{"formula": "monoclinic HfO2", "case": "titanium substitutional on hafnium paired with a scandium substitutional on hafnium (Ti_Hf–Sc_Hf)", "xc": "r2SCAN meta-GGA", "lowest energy found relative to the nearest pair (charge -1, 4.54 Å apart) [eV]": 0.08}
{"formula": "GaN", "case": "lithium substitutional on gallium paired with an aluminum substitutional on gallium (Li_Ga–Al_Ga)", "xc": "r2SCAN meta-GGA", "lowest energy found relative to the nearest pair (charge -2, 4.5 Å apart) [eV]": 0.01}